First-principles data

Task: estimate the LAK on r2SCAN geometries result for an O atom (bonded to 2 Ga and 1 Zn; 3.13 Å from the defect) at an O vacancy (charge +2; the missing O was bonded to 1 In, 1 Ga and 2 Zn; nearest metals Zn at 2.1 Å, In at 2.2 Å, Zn at 2.3 Å, Ga at 2.6 Å and Ga at 3.6 Å) in a-InGaZnO$_{4}$ model prepared by cooling at 3 K/ps (remark: such values missed their lab check; a learned potential made the glass; includes a lasting rearrangement of the glass).
Answer: electric quadrupole coupling constant C_Q of the O-17 nucleus 5.78 MHz